Computed values

At the GGA-PBEsol level, the (0001) surface of geikielite (MgTiO3) (space group R-3) (18.5 Å film) shows an electron affinity χ of 2.34 eV.